First-principles data

* 2×1 reconstruction of the Si$_{0.5}$Ge$_{0.5}$ (100) surface terminated with one chlorine per dimerized atom, GeCl4 adsorbed, surface cell area 1.22 nm², p = 10 Pa: transition-state theory on HSE06-D3(BJ)//r2SCAN+rVV10 (remark: not checked against measurements; one random arrangement of the alloy) base-10 logarithm of the equilibrium fractional coverage of the intact adsorbate at 250 °C, without reactions -9.0
* clean TiN(100), tricarbonyl(cycloheptatriene)molybdenum adsorbed on a full inhibitor layer of acetylacetone (enol) (bound by Hacac → C5H7O2* + ½ H2; 3.4 per nm²), surface cell area 1.78 nm², p = 10 Pa: transition-state theory on r2SCAN+rVV10 (remark: not checked against measurements; its electronic state is in doubt; with estimated vibrations) base-10 logarithm of the equilibrium fractional coverage of the intact adsorbate at 250 °C, without reactions -8.9